* a vacancy of O at the 180° domain wall on (010) in polar orthorhombic (Pca21) Hf0.5Zr0.5O2, with the tetragonal pattern reversed and the polar layers in register, which is locally Pbca, cations ordered in planes that alternate along c, charge +2, defect at (0.25, 0.75, 0.25) of the non-polar parent's cell, 3-fold O site, one defect per 53 Å² of wall, wall moving with oxygen crossing the cation plane: PBEsol on r²SCAN+rVV10 geometries (remark: not checked against measurements; uncorrected for its images' field, which can attract the wall) energy barrier for the domain wall to step through the defect in the easier direction 0.900 eV, harder-direction activation barrier for a domain-wall step across the defect 1.017 eV, Ea for domain-wall motion past the defect (overall, easy direction) 1.054 eV, overall activation energy for the domain wall to cross the defect, harder direction 1.055 eV
* breaking of the Si–Br bond in SiH3-Br by aqueous HF2⁻, 3 additional explicit H₂O, etchant at 1 mol L⁻¹, associative reaction path: r²SCAN-D4/SMD//B3LYP-D4 (remark: this method missed its lab check; no saddle was found, so a constrained structure stands in for it) G(TS2) − G(separated reactants) for the Si–Br bond-breaking step at 25 °C -12.0 kJ/mol
* C [Fd-3m], Ga on C's site, net spin 1 μB at charge 0 and 0 μB at charge -1: HISS + one-dimensional multiphonon theory with HSE06 coupling (remark: from an extrapolated curve; other routes probably dominate; such values missed their lab check badly, and real capture can be far faster) direct non-radiative multiphonon capture cross-section for holes at 300 K, defect initially in charge state -1 5e-17 cm²
* reaction CH2C(C)CH* + O* → CHC(C)CH* + OH* on the Mo(111) surface: RPBE//rev-vdW-DF2 activation barrier with respect to the separately adsorbed reactants 1.33 eV
* head-to-tail 90° (011) domain wall in Pca2_1 Hf0.5Zr0.5O2 containing the Al_Hf–V_O defect complex, a twin that exchanges b and c, by the operation (a,c,b), cations ordered in planes that alternate along a, charge +1, defect at (0, 0, 0) and (0.25, -0.25, -0.25) of the non-polar parent's cell, 3-fold O site, one defect per 75 Å² of wall: r²SCAN on r²SCAN+rVV10 geometries (remark: not checked against measurements; the periodic cell distorts the wall's potential step; uncorrected for its images' field, which can attract the wall) absolute difference in defect energy between the two domains 0.000 eV
* W(C2H5)F4* → WF4* + C2H5* on W(110): r²SCAN+rVV10//rev-vdW-DF2 (remark: this method puts whole depositions too far uphill) reaction energy with each species adsorbed separately -0.85 eV
* amorphous mixed oxide of indium, gallium and zinc in the atomic proportions 2:1:2, Zn atom (bonded to 4 O; 3.29 Å from the defect) at an O vacancy (charge +2; the missing O was bonded to 1 In and 2 Ga; nearest metals Ga at 2.6 Å, In at 2.7 Å, Ga at 2.8 Å, Zn at 3.3 Å and Ga at 3.3 Å): r²SCAN (remark: such values missed their lab check; a learned potential made the glass; the sign means little, as η is near 1) ⁶⁷Zn quadrupole coupling C_Q (eQV_zz/h) -19.3 MHz, electric-field-gradient (EFG) asymmetry η 0.93
* amorphous mixed oxide of indium, gallium and zinc in the atomic proportions 1:3:6, O atom (bonded to 1 Ga and 2 Zn at 1.83 to 2.13 Å), defect-free quenched configuration #2: r²SCAN with semicore states (remark: such values missed their lab check; a learned potential made the glass) ¹⁷O QCC (C_Q) 5.46 MHz
* a-InGaZnO4, O atom (bonded to 2 Ga and 1 Zn; 3.02 Å from the defect) at interstitial H (charge +1; as a hydroxyl; nearest metals Ga at 2.4 Å, Zn at 2.6 Å, Ga at 2.6 Å, Ga at 3.1 Å and Zn at 3.1 Å): r²SCAN (remark: such values missed their lab check; a learned potential made the glass) ¹⁷O QCC (C_Q) 4.97 MHz, electric-field-gradient (EFG) asymmetry η 0.65
* NiAl(110) with 1.1 F per nm² on its terrace, etch step *Ni + *F → NiF(g) (the Ni is an adatom, and takes F from the terrace), 0.92 nm² surface cell: r²SCAN+rVV10 (remark: another form of the site takes a further ligand with no barrier) ΔZPE of the barrier -0.01 eV
* gas-phase reaction SiHEt3 → SiHEt2 + Et: a collision-limit estimate on PBE0-D3(BJ) (remark: not checked against measurements) log10(k∞,max/s⁻¹) at 200 °C -17.7, log10(k∞,max/s⁻¹) at 300 °C -11.0, log10(k∞,max/s⁻¹) at 400 °C -6.3
* bare cubic TaN(100), distorted, O atom (in C2H3O; bonded to C, and to Ta of the surface) of reacted acetic acid (split into C2H3O (on Ta) and OH (on Ta)), coverage 0.65 per nm²: RPBE ΔSCF on r²SCAN+rVV10 geometries (remark: not checked against measurements; the thin slab distorts; the surface is metastable, as it has a lower form; the slab is probably too thin, so it may be 0.4 eV off; other products may be lower) chemical shift of the oxygen 1s binding energy relative to oxygen bonded to carbon in AcOH vapour, corrected by adding the work function of the adsorbate-free surface -3.43 eV
* near-interface O vacancy with added NH, for a-SiO2 on a-InGaZnO4, 3.3 Å from interface 1 on the amorphous InGaZnO4 side: HSE06 (remark: one site in one model; shallow levels aren't counted; the passivant doesn't stay bonded at the defect; includes a wider rearrangement of the stack) q(EF = E_VBM), a-InGaZnO4 4 e, charge state of lowest formation energy at the conduction band minimum of amorphous InGaZnO4 0.00 e
* SiI3 adsorbed on Si-terminated IrSi(011) (axes b < a < c): r²SCAN+rVV10//rev-vdW-DF2 (remark: the same calculation in rev-vdW-DF2 missed its lab check; some starts fell apart, so it may be short-lived) E_form (ref. HI(g), SiH4(g), H2(g)) -4.35 eV
* amorphous mixed oxide of indium, gallium and zinc in the atomic proportions 3:1:1, In atom (bonded to 5 O; to 4 O without the defect; 3.33 Å from the defect) at interstitial H (charge -1; as H on metal; nearest metals Zn at 1.7 Å, In at 1.9 Å, In at 3.0 Å, In at 3.3 Å and Ga at 3.4 Å): r²SCAN (remark: such values missed their lab check, which had only other elements; a learned potential made the glass; usually not the lowest form at this charge) ¹¹⁵In quadrupolar coupling constant C_Q 260 MHz, electric-field-gradient (EFG) asymmetry η 0.35
* orthorhombic rhodium silicide (RhSi) [Pnma, No. 62], B trapped at a vacancy of Rh, B adjacent to 3 Si and 2 Rh, including the cost of creating the vacancy, alpha-rhombohedral boron as B source, elemental reservoir for the removed Rh: PBEsol on rescaled r²SCAN geometries (remark: not checked against measurements) energy of solution ΔE_sol (ZPE not included) 3.73 eV
* the aqueous reaction HF + Si(OH)3(OGa(OH)2(H2O)) → SiF(OH)3 + Ga(OH)3(H2O), undissociated molecules at 1 mol/L in pure water, no explicit solvent: LC-ωPBE-D3(BJ)/SMD//B3LYP-D4 (remark: checked against only a few measurements; the continuum hydrates HF too weakly) ΔG_rxn at 25 °C -20.9 kJ/mol
* 4H-SiC(0001), with one H on each top Si atom, after adsorbing 2.0 HCl per nm², removal of one surface atom as SiH3(g), 0.98 nm² surface cell: r²SCAN+rVV10 (remark: not checked against measurements; a rebuilt layer, which a real surface needn't reach; an upper bound; on the hexagonally stacked one of this polytype's two terraces) ΔE_rem (minimum over sites found, any ligands supplied by the surface) 3.21 eV
* amorphous Si3N4 with 4.3 NH2 and 4.3 NH per 100 Å² of surface, reaction MoO2Br2 → MoO2Br2* (in which the surface's Si-N bond parts), 1.16 nm² supercell: rev-vdW-DF2//r²SCAN+rVV10 (remark: r2SCAN+rVV10 missed its lab check on barriers; its edge-sharing tetrahedra may be unusually reactive; one patch of a glass that a learned potential made; the slab has a lower form) Ea from the adsorbed state 1.19 eV, transition-state level, with the zero of energy at the separated reactants -0.16 eV
* tetragonal titanium trialuminide (TiAl3) [I4/mmm, No. 139], dissolved W, element-rich limits at μi = μi(pure element) or where a vacancy formation energy reaches zero, other compounds neglected: PBEsol on r²SCAN geometries (remark: the same calculation in r2SCAN missed its lab check; this route is in doubt) Ti-rich equilibrium activation enthalpy of diffusion via V_Al, with its most stable site as the zero of energy 2.82 eV, equilibrium activation energy Q for diffusion via Al vacancies in the Al-rich limit, measured from its lowest-energy site 5.51 eV
* gaseous ZrEt, name: ethylzirconium: ωB97X-D3(BJ) (remark: a ground state's spin is unsure) zero-point vibrational energy 1.695 eV, min. harmonic vib. freq. 80 cm-1, highest harmonic frequency ω_max 3124 cm-1
* hexagonal zirconium (Zr) [P6_3/mmc, No. 194], H interstitial defect, alternative low-energy site, H coordinated by 6 Zr, 2.27 Å from the nearest ideal Zr position: r²SCAN net Bader charge of hydrogen -0.73 e, V_Bader(H) 6.4 Å3
* skutterudite Ru4Sb12Sr, relaxed using the r2SCAN functional: r²SCAN average Fermi velocity 2.98 ×10⁵ m/s
* amorphous In-Ga mixed oxide with a molar In-to-Ga ratio of 2:1, In atom (bonded to 6 O; 2.57 Å from the defect) at interstitial H (charge -1; as H on metal; nearest metals In at 1.8 Å, In at 2.2 Å, Ga at 2.3 Å, In at 2.6 Å and Ga at 3.5 Å): HSE06 on r²SCAN geometries (remark: such values missed their lab check, which had only other elements; a learned potential made the glass; usually not the lowest form at this charge) ¹¹⁵In quadrupolar coupling constant C_Q -337 MHz
* gas-phase electron-impact dissociative ionization InH3(NH3) + e⁻ → H⁺ + InH2(NH3) + 2e⁻: PBE0-D3(BJ)//ωB97X-D3(BJ) (remark: not checked against measurements) 0 K thermochemical threshold energy 16.68 eV
* amorphous In-Ga mixed oxide with a molar In-to-Ga ratio of 1:5, In atom (with a share of the trapped electrons; neighbours O at 2.17, 2.18, 2.24, 2.34 and 2.48 Å; nearest metal In at 2.77 Å; 2.74 Å from the defect) at interstitial H (charge -1; as a hydroxyl; nearest metals Ga at 2.4 Å, Ga at 2.7 Å, In at 2.7 Å, Ga at 2.9 Å and Ga at 3.6 Å): r²SCAN (remark: not checked against measurements; a learned potential made the glass; metals trap two of the electrons, and in HSE06 such forms are almost never as stable as charge +1; includes a lasting rearrangement of the glass; without the cell's charged background, about 0.2 eV higher per unit of positive charge; with the core hole its sign may differ) initial-state In 1s core-level shift (CLS) from the mean In binding energy in the defect-free film 0.37 eV, In 1s binding energy shift in the initial-state approximation, relative to the same atom without the defect 0.50 eV
* Rh(acac)3 adsorbed on Rh(111) precovered with 5.7 CO per nm², 1.57 nm² cell, acac: acetylacetonate: r²SCAN+rVV10//rev-vdW-DF2 (remark: the same calculation in rev-vdW-DF2 missed its lab check on clean surfaces; the slab's lower magnetic state isn't used) adsorption energy E_ads (negative = bound) -3.46 eV, change in adsorption energy relative to the clean surface (positive = weaker binding) -0.19 eV
* surface-bound OH on silicon-terminated tetragonal MoSi2(112): RPBE//rev-vdW-DF2 (remark: the same calculation in rev-vdW-DF2 missed its lab check) E_form using H2O gas and H2 gas as references -1.09 eV
* α-quartz SiO2 [P3221], B on Si's site next to a vacancy of O, charge +1, C1 symmetry: PBEsol at r²SCAN's lattice mean B–O distance (defect B to 3 O neighbours) 1.371 Å
* surface reaction NH(ads) → H(ads) + N(ads) on Si-terminated NiSi2(111): rev-vdW-DF2 TS N···H distance (bond cleavage) 1.56 Å, magnitude of the imaginary frequency at the transition state in the rigid-slab approximation 1235 cm-1, Q_ads^TS (Bader, net) -1.78 e, ZPE difference between transition state and initial state -0.17 eV
* rutile TiO2, (100) film clamped to the lattice of RuO2, space group Pnn2, the ideal rutile cell's axes, single domain at 0 K and fixed strain: PBEsol (remark: the same calculation in r2SCAN+rVV10 missed its lab check; the cell is polar, so this may be a frozen ferroelectric's response; undoped rutile TiO2 comes out much too soft) effective dielectric constant perpendicular to the film plane over a ±1 MV/cm field range 105, field-induced polarization perpendicular to the film at 1 MV/cm 9.22 μC cm⁻², out-of-plane Wst at 1 MV/cm 4.65 J/cm³
* the reaction Al(N(CH3)2)2(Cp)* → Al(N(CH3)2)(Cp)* + N(CH3)2* on Al-terminated RuAl(100): harmonic transition-state theory on rev-vdW-DF2 (remark: this method missed its lab check on barriers) decadic logarithm of the forward rate coefficient in s⁻¹ at 200 °C 4.7, decadic logarithm of the forward rate coefficient in s⁻¹ at 300 °C 6.2, decadic logarithm of the forward rate coefficient in s⁻¹ at 400 °C 7.3, 300 °C reverse rate constant per site at unit coverages, log10(k/s⁻¹) 9.9, log10 of the probability of reaction per surface impingement from the gas at 300 °C 0.0